Computed values

* NbV₂C₂ (R3̄m): DFT-PBEsol C33 435.5 GPa, C44 103.5 GPa, isotropic Poisson ratio (VRH) 0.264, longitudinal wave speed c_L in a polycrystal 8.040 km s⁻¹, shear sound speed (polycrystalline) 4.551 km s⁻¹, elastic-constant Debye temperature T_D 679.4 K
* Y2CuIn (P4/mmm): DFT-PBEsol C33 102.6 GPa, C44 43.51 GPa, polarization-averaged intraband plasma energy 3.616 eV, in-plane Drude plasma frequency 3.576 eV, ω_p ∥ c 3.695 eV, directionally averaged resistivity–mean free path product 15.35 10⁻¹⁶ Ω m²
* Sc₃Ag₂Zn (P4/mmm): DFT-HSE06 C33 112.0 GPa, C44 58.26 GPa, isotropic Poisson ratio (VRH) 0.278, longitudinal wave speed c_L in a polycrystal 4.888 km s⁻¹, shear sound speed (polycrystalline) 2.709 km s⁻¹, elastic-constant Debye temperature T_D 332.2 K
* BaSrAg₂As₂ (P3̄m1): DFT-r2SCAN C33 70.69 GPa, C44 29.69 GPa, isotropic Poisson ratio (VRH) 0.235, longitudinal wave speed c_L in a polycrystal 3.985 km s⁻¹, shear sound speed (polycrystalline) 2.344 km s⁻¹, elastic-constant Debye temperature T_D 260.0 K